r2SCAN+rVV10 gives SnSeS (#164) a volume of 24.7 Å³ per atom.
r2SCAN meta-GGA predicts that Ag3Cd2In (#13) has a root-mean-square Fermi velocity of 12.81 10⁵ m/s, a plasma frequency along a of 7.47 eV, a plasma frequency along b of 7.57 eV and a plasma frequency along c of 7.75 eV.
a learned potential, harmonic, on a structure that the potential relaxed and DFT didn't predicts that Y2Cd14Ga3 (#166) (element: Y) has a lowest optical phonon at Γ (negative if imaginary) by a learned potential of -22 cm⁻¹, a highest phonon at Γ without the LO shift by a learned potential of 201 cm⁻¹, a lowest phonon among the waves that double the cell (negative if imaginary) by a learned potential of -30 cm⁻¹, a most imaginary phonon (negative, or 0 if there is none) by a learned potential of -30 cm⁻¹ and a top of the phonon spectrum by a learned potential of 211 cm⁻¹.
r2SCAN meta-GGA predicts that Zn6Mn5Ge3N14 (#146) has a shear modulus of 60 GPa and a Young's modulus of 162 GPa.
HSE06 hybrid DFT gives KTlBi2Te4 (R-3m) a theoretical least direct gap of 1.02 eV.
the Bethe-Salpeter equation (on r2SCAN's bands) predicts that orthorhombic perovskite thallium calcium chloride (#62) (gap: G0W0) has a binding energy of the lowest singlet exciton by the Bethe-Salpeter equation of 0.668 eV, a height of the first bright exciton above the lowest singlet of 0.000 meV, a separation of the lowest singlet from the first that isn't dark of 0.000 meV, a total oscillator strength of the first bright exciton of 1.79 per nm³, a best-polarised oscillator strength of the first bright exciton of 5.4 per nm³ and a height of the lowest singlet exciton above the lowest triplet of 190.5 meV.
DFT (PBEsol) predicts that Cr2SiO5 (I41/amd) (compare: mixture) has a volume in PBEsol of 10.66 Å³ per atom, a formation energy in PBEsol of -2.294 eV per atom and a largest moment on an atom in PBEsol of 2.23 μB.
DFT (PBEsol) predicts that Co2Be2Si (#139) has a formation energy of -0.49 eV per atom.